Computed values

| crystal | method | remark | H(products) − H(reactants) at 298 K [kJ/mol] |
|---|---|---|---|
| gas-phase oxidative addition RhCp + HBr → RhHCpBr | PW6B95-D3(BJ)//ωB97X-D3(BJ) | the same calculation in ωB97M-V missed its lab check on transition metals' reaction enthalpies | -201.4 |